Calculations on ScMg2Ga in #123 with r²SCAN yield a formation energy of -0.30 eV/atom.
With r²SCAN, we obtain for LaAgO2 in #166 a formation energy of -2.37 eV/atom.
Calculations on InPO4·H2O in P-1 with r²SCAN yield an electron mass (at 27° from [01−1]) of 0.43 m_e, an electron mass (at 20° from [1−1−1]) of 0.48 m_e and an electron mass (at 13° from [111]) of 0.51 m_e.
Calculations on Tl2WCl6 in I4/mmm with GW (G0W0 from HSE06) yield a calculated least direct gap of 2.18 eV, a quasiparticle weight at valence top of 0.79 and a quasiparticle weight at conduction bottom of 0.79.
With r2SCAN+U+rVV10, we obtain for MnScCl6 in #5 a volume of 24.4 Å³/atom.
With r2SCAN+rVV10, we obtain for potassium ytterbium diselenide (KYbSe2) in #166 a states at the Fermi level of 0.76 per eV per atom.
Calculations on Ni5Sb2 in #12 with r²SCAN yield a bulk modulus of 166 GPa.
Calculations on Mg8AgZn2 in #71 with r²SCAN yield a states at the Fermi level per eV per atom of its element (Ag 4d) of 0.022 and a states at the Fermi level per eV per atom of its element (Zn 3d) of 0.003.